Computed values

AlGaInP₃ (P3m1, trigonal), uniaxial [11̄00] strain of -2.25%
functional: PET-OMAD-S (machine-learned potential)
energy relative to the unstrained cell: 3.463 meV/atom
uniaxial stress, positive in tension: -2.223 GPa

Li₃PS₄ (I4̄2m, tetragonal), uniaxial [110] strain of -1%
functional: RPBE+D3
energy relative to the unstrained cell: 0.164 meV/atom
uniaxial stress, positive in tension: -0.243 GPa

ordered PbS₀.₆Te₀.₄ (I4/mmm, tetragonal), (110) biaxial strain, ε = -0.75%
functional: LDA
energy relative to the unstrained cell: 1.650 meV/atom
mean in-plane stress, positive in tension: -1.221 GPa

TlBr, nanosheet, isotropic in-plane strain of +1.6%
functional: PW91
energy relative to the unstrained cell: 1.892 meV/atom
mean in-plane stress, positive in tension: 0.390 N/m